First-principles data

compound; space group; system; method; remark; result
iron thiogallate; P-42m; fixed FeGa2Se4 cell; optB88-vdW; -; "DOS near E_F (about ±0.2 eV) 0.317 states/eV per atom; spin polarization near the Fermi level -100 %; highest spin moment of any atom 3.294 μB"
InLi2RbBr6; R-3; -; HSE; -; theoretical electronic band gap 4.12 eV
Li2MgSiTe4; I-42m; uniaxial [100] strain of -2%; MACE-MPA-0 (machine-learned potential); -; cell volume per atom 30.7 Å³ per atom
HfSn2S6; R-3; -; vdW-DF3-opt2; without LO-TO splitting; top zone-centre optical mode 319 1/cm